First-principles data

Q: What does PBEsol give for a substitutional zinc impurity at the iron site (next to 8 Fe) in tetragonal MnFe6Co [No. 139] (1 in 24)?
A: The density of states within about 0.4 eV of the Fermi level is 1.062 states/eV per atom, the spin polarisation near the Fermi level is 28.77 %, the net spin moment of the cell is 62.83 μB and the largest spin moment on one atom is 2.279 μB.

Task: estimate the PBEsol result for monoclinic Pd8InAl2 [No. 12].
Answer: volume 14.8 Å³ per atom

Q: What does HSE12s give for a substitutional niobium impurity at the tantalum site (site 1 of 3) in tetragonal TiTaC2 [No. 99] (1 in 12)?
A: The density of states within about 0.4 eV of the Fermi level is 0.216 states/eV per atom.

Task: estimate the PET-MAD-S 1.6 (machine-learned potential) result for tetragonal CaIr2Sn2 [No. 129].
Answer: volume 21.4 Å³ per atom

Q: What does r2SCAN give for MoNi4 [I4/m]?
A: The elastic constant C33 is 328.2 GPa, the elastic constant C44 is 142.3 GPa, the Poisson's ratio (Hill average) is 0.327, the longitudinal speed of sound in a polycrystal is 6.251 km/s, the transverse speed of sound in a polycrystal is 3.172 km/s and the elastic Debye temperature is 471.3 K.

Task: estimate the r2SCAN result for monoclinic La4Ni3Pt3Mn2Si8 [No. 5].
Answer: volume 17.4 Å³ per atom

Q: What does r²SCAN+rVV10 give for trigonal Ba3Fe2BiO9 [No. 164]?
A: The density of states within about 0.4 eV of the Fermi level is 0.128 states/eV per atom, the spin polarisation near the Fermi level is 28.68 % and the largest spin moment on one atom is 3.698 μB.

Q: What does r2SCAN give for a (101)-oriented tetragonal Sr2Ag2In surface [No. 127] (9.4 Å film)?
A: The mean distance to the nearest neighbour is 2.961 Å, the distance between the film's outermost nuclei is 8.876 Å and the shortest distance between two atoms is 2.730 Å.

Q: What does PBEsol give for a (101)-oriented tetragonal AgAl6 surface [No. 139] (8.6 Å film)?
A: The work function is 3.96 eV.

Task: estimate the optB88-vdW result for a substitutional indium impurity at the aluminum site (5-fold site) in orthorhombic La2CuGa4Al3 [No. 21] (1 in 9).
Answer: density of states within about 0.4 eV of the Fermi level 0.303 states/eV per atom

In experiments on undoped CdS (sphalerite, F-43m), the band gap is 2.4 eV.
Q: What does LDA give for a substitutional iodine impurity at the sulfur site in zinc blende cadmium sulphide [No. 216] (12.5% I)?
A: The computed widest gap near the Fermi level is 0.693 eV and the computed gap between filled and empty levels is 0.000 eV.

Q: What does r²SCAN+rVV10+SOC give for a substitutional indium impurity at the silicon site in hexagonal SrPt3Si2 [No. 191] (1 in 12)?
A: The density of states within about 0.4 eV of the Fermi level is 0.447 states/eV per atom.